Computed values

Ru(dmpd) adsorbed on Ru(0001), dmpd: 2,4-dimethylpentadienyl by rev-vdW-DF2 → shortest Ru-Ru bond length at the adsorbate/surface interface 2.30 Å, shortest adsorbate-to-substrate C–Ru bond distance 2.23 Å, longest Ru-C bond length in the adsorbate 2.22 Å, length of the longest C-C bond within the adsorbed species 1.51 Å, d_C–H of the adsorbed species 1.14 Å